[transition-state theory on optB88-vdW//r²SCAN+rVV10] hydroxylated monoclinic ZrO2(-111) facet bearing 4.5 bridging OH groups per square nanometer, ethanol adsorbed, 1.33 nm² surface unit cell (remark: not checked against measurements; includes a rearrangement of the surface): Arrhenius activation energy for molecular desorption (250 °C) = 1.26 eV, common logarithm of k_des in s⁻¹ for the molecularly adsorbed species leaving intact at 150 °C = 2.1, common logarithm of k_des in s⁻¹ for the molecularly adsorbed species leaving intact at 250 °C = 5.0, common logarithm of k_des in s⁻¹ for the molecularly adsorbed species leaving intact at 350 °C = 6.9, common logarithm of k_des in s⁻¹ for the molecularly adsorbed species leaving intact at 450 °C = 8.3
[scalar-relativistic r²SCAN] beryllium–manganese neutral-atom pair in isolation, lowest state identified, spin-unrestricted SCF (remark: spin-contaminated, so the true ground state's may differ): number of unpaired electrons (nα − nβ) at r = 1.2 Å = 3, number of unpaired electrons (nα − nβ) at r = 1.3 Å = 3, number of unpaired electrons (nα − nβ) at r = 1.4 Å = 3, number of unpaired electrons (nα − nβ) at r = 1.5 Å = 3, number of unpaired electrons (nα − nβ) at r = 1.6 Å = 3, number of unpaired electrons (nα − nβ) at r = 1.8 Å = 5
[DLPNO-CCSD(T)/CBS//B3LYP-D4 plus ωB97M-V/SMD solvation] aqueous-phase Si–Cl bond breaking by F⁻ attack on a Si(SiH3)3–Cl cluster representing silicon after halogen etching, 1 M etchant, 3 more waters treated explicitly, associative channel (remark: this method missed its lab check; rough, as its top isn't a saddle): largest free energy barrier at 25 °C measured from the reactants or any preceding minimum = 43.5 kJ mol⁻¹, common logarithm of the transition-state theory (TST) rate per bond per second in 1 molar etchant at 25 °C = 5.2
[DFT (r2SCAN)] wurtzite GaN containing 8.33 at.% gadolinium relative to total cations, (0001) film under 0% biaxial strain, one quasirandom Ga44Gd4N48 supercell, lowest of the unconstrained polarization-reversal paths found, 48 f.u. reversed (remark: not checked against measurements): polarization switching barrier = 94.2 meV per formula unit
[harmonic transition-state theory on rev-vdW-DF2] the reaction HCN* → CN* + H* on Si-terminated Mo5Si3(110) (remark: this method missed its lab check on barriers; a much lower path may exist): decadic logarithm of the forward rate coefficient in s⁻¹ at 200 °C = 3.6, decadic logarithm of the forward rate coefficient in s⁻¹ at 300 °C = 5.3, decadic logarithm of the forward rate coefficient in s⁻¹ at 400 °C = 6.6, 300 °C reverse rate constant per site at unit coverages, log10(k/s⁻¹) = 2.5, log10 γ at 300 °C, γ = reaction probability per gas-surface collision = 0.0
[DFT (r2SCAN)] vacant O site in amorphous Ga–Zn oxide (Ga:Zn = 1:5), structure 7, 150 atoms per cell (remark: a learned potential made the glass; not checked against measurements; corrected for the glass's own relaxation): activation energy for long-range migration out of the deepest trap site, charge +2 = 1.26 eV
[DFT (r2SCAN)] Si (Fd-3m), Si-site Pb impurity at the 30-degree Shockley partial dislocation, Burgers vector 1/6⟨112⟩, line along ⟨110⟩, glide plane (111), core structure: glide set, with its core atoms paired along the line, one defect per 15.4 Å of line (remark: this method missed its lab check): Eb to the dislocation (q = 0, Eb > 0 attractive) = 0.41 eV
[HSE06 ΔSCF on r²SCAN geometries] monoclinic HfO2 (P21/c), selenium substitutional on oxygen (Se_O), charge +2, on the O site with 3 Hf at 2.04 to 2.14 Å, atom: O with 1 Se at 1.92 Å and 3 Hf at 2.13 to 2.25 Å, 1.9 Å from the defect (remark: such values missed their lab check): O 1s XPS chemical shift vs. the equivalent site in the defect-free crystal = 1.66 eV, O 1s core-level binding energy shift relative to the average over O sites in the perfect crystal = 1.40 eV
[DFT (LDA)] rutile-phase TiO2 containing 1 Mg in place of Ti and 1 vacant O site per 8 formula units, lowest-energy config. found, (001) film, +2% biaxial strain, SG Cm, ideal rutile axes a ≤ b, single-domain, 0 K, const. strain (remark: the same calculation in r2SCAN+rVV10 missed its lab check; functionals disagree on whether it's polar; undoped rutile TiO2 comes out much too soft): lowest principal value of the static dielectric constant κ = 63.1, middle principal value of the diagonalised static permittivity tensor = 77.1, maximum static dielectric eigenvalue ε_max = 110
[HSE06 (partly with r²SCAN force constants) + T-matrix and Boltzmann transport] rutile SnO2, vanadium substitutional on tin, defects of charge +1 at 1×10²⁰ cm⁻³, 300 K, single-mode relaxation time approximation, no scattering by free electrons or holes (remark: the same calculation in r2SCAN missed its lab check on dopants that give free carriers; the defect's scattering is probably a little low; the change in the bonds probably reaches beyond the atoms calculated; rough, as an atom is too loosely held to be harmonic): phonon frequency at 50% thermal conductivity accumulation = 2.7 THz, phonon mean free path (MFP) at which cumulative κ reaches 50% of the total = 84 nm
[ωB97M-V/SMD//B3LYP-D4] first intermediate in the aqueous cleavage of the Si-N bond of Si(OH)3-NHSiH3 (a cluster model of silicon nitride) by F⁻ with NH4⁺, 3 further explicit waters, etchant at 1 mol/L, its parts already together, associative path; at this point: adduct: Si(central)–N(leaving) Wiberg index = 0.74, central Si atomic charge (IAO) = 1.86 e, IAO charge q(N) of the leaving atom = -1.19 e, Si-F WBO (newly formed bond) = 0.43
[DFT (LDA)] rutile-phase TiO2 containing 2 Al in place of Ti and 1 vacant O site per 16 formula units, most stable configuration found, (100)-oriented film pseudomorphic on RuO2, P1 symmetry, axes of the ideal rutile cell (remark: not checked against measurements; the rutile cell can't hold a distortion that may lower it): lattice parameter a = 4.469 Å, b lattice parameter = 4.430 Å, length of lattice vector c = 3.077 Å, V per formula unit = 30.46 Å3, largest cell-angle deviation Δθ_max from 90° = 0.9 degrees
[rev-vdW-DF2//r²SCAN+rVV10] BCl3 adsorbed on amorphous SiO2 with 4.1 F per nm², coverage 0.69 per nm², reacted: split into BCl2 (on O) and Cl (on Si), 1 B-Cl bond opened (remark: not checked against measurements; one small patch, and a learned potential made the glass; the surface is metastable, as it has a lower form; other products may be lower): reactive adsorption energy from the gas (negative if exothermic) = -1.20 eV
[scalar-relativistic MP2] an isolated pair of neutral Sc and Re atoms, lowest electronic state found, relative to the separate atoms (remark: not checked against measurements; lacks spin-orbit coupling, which matters here; far from CCSD(T), as second order isn't enough): two-body interaction energy at 1.3 Å separation = 24.85 eV, two-body interaction energy at 1.4 Å separation = 12.60 eV, two-body interaction energy at 1.5 Å separation = 5.273 eV, two-body interaction energy at 1.6 Å separation = 1.186 eV, two-body interaction energy at 2 Å separation = -2.911 eV
[ωB97M-V without VV10//ωB97X-D3(BJ)] gaseous PdCl2, name: palladium dichloride (remark: not checked against measurements): electronic contribution to the mean static polarizability = 11.7 Å3
[rev-vdW-DF2] SiHF3(ads) → SiF3(ads) + H(ads) on the Mo(321) surface (remark: not checked against measurements): ΔE of reaction with adsorbates at infinite separation = -1.81 eV
[ωB97X-D3(BJ)] metathesis reaction BBr3 + AlH3 → BHBr2 + AlH2Br in the gas phase: length of the new boron–hydrogen bond in the first reaction product = 1.19 Å, first-product Mayer bond order for the newly created B–H bond = 0.99, Hirshfeld atomic charge of boron in product 1 = 0.12 e, Al-Br bond length in the second product (bond formed by the reaction) = 2.25 Å, MBO(Al–Br) for the new bond in the second product = 1.18, Hirshfeld charge at the Al center of the second product = 0.49 e
[PBEsol + transition-state theory with r²SCAN vibrations] ScSi (Cmcm), stoichiometric compound (remark: the same calculation in r2SCAN missed its lab check on diffusion in compounds; a lower path may exist): Arrhenius activation energy of the c-axis mass-transport diffusion coefficient of Si (not the tracer coefficient) at 300 °C = 2.86 eV, log10 of the mass-transport (non-tracer) diffusion coefficient of Si along the c axis in cm²/s at 100 °C = -39.8, log10 of the mass-transport (non-tracer) diffusion coefficient of Si along the c axis in cm²/s at 300 °C = -26.4, log10 of the mass-transport (non-tracer) diffusion coefficient of Si along the c axis in cm²/s at 400 °C = -22.6
[CCSD(T)//ωB97X-D3(BJ)] gas-phase ligand exchange Si(CH3)3(N(CH3)2) + AlCl3 → SiCl(CH3)3 + Al(N(CH3)2)Cl2 (remark: not checked against measurements): enthalpy of reaction at 298 K = -2.8 kJ mol⁻¹
[ωB97X-D3(BJ)] gaseous Nb(OEt)4⁻, singlet, anion of: tetraethoxoniobium: Hirshfeld charge q(Nb) = 0.48 e, least positive Hirshfeld charge on one ethoxo ligand = -0.37 e, most positive Hirshfeld charge on one ethoxo ligand = -0.36 e
[rev-vdW-DF2] TiI4* → TiI3* + I* on N/Ti-terminated TiN(100) (remark: this method missed its lab check; DFT didn't follow the whole path): apparent activation energy relative to the gas-phase reactant = -1.90 eV
[CCSD(T)//ωB97X-D3(BJ)] reaction AlH2(OH2)(g) + e⁻ → AlH(OH2)⁺(g) + H(g) + 2e⁻ (remark: not checked against measurements): Eth (thermochemical, 0 K) = 9.15 eV
[DFT (r2SCAN)] a-InGaZnO4 (cooling rate 270 K/ps), O atom (of a hydroxyl; neighbours In at 2.15 Å (which has 6 O), In at 2.23 Å (5 O); H at 0.963 Å; 0.96 Å from the defect) at interstitial H (charge -1; as a hydroxyl; nearest metals In at 2.7 Å, In at 2.8 Å, Ga at 3.2 Å, In at 3.5 Å and Zn at 3.5 Å) (remark: such values missed their lab check; a learned potential made the glass; it may ionize in a larger cell; metals trap two of the electrons, and in HSE06 such forms are almost never as stable as charge +1): nuclear quadrupole coupling constant C_Q of ¹⁷O = -7.29 MHz, quadrupolar asymmetry = 0.64
[HISS] a-Al2O3/a-SiO2 interface with a nearby oxygen vacancy, a-SiO2 side, 0.5 Å from interface 1, local coordination 1 Al + 1 Si, Fermi level at the valence band maximum of a-Al2O3, O2 molecule reference (remark: one site in one model; not checked against measurements): ΔEf, charge state +2 = 0.07 eV, ΔEf, charge state +1 = 3.46 eV, ΔEf, charge state 0 = 5.59 eV